Simulation summary

AlBr4 [P-1, no. 2], H_i^{×} center, 30-atom cell / r²SCAN+D3(BJ) / maximum atomic displacement in the host lattice: 0.096 Å